crystal & symmetry & method & average atomic basin volume of barium from Bader analysis [Å³] & average atomic basin volume of germanium from Bader analysis [Å³] & average atomic basin volume of sulfur from Bader analysis [Å³] \\
\hline
Ba3GeS5 & I4/mcm & r2SCAN+rVV10 & 26.3 & 12.1 & 30.5 \\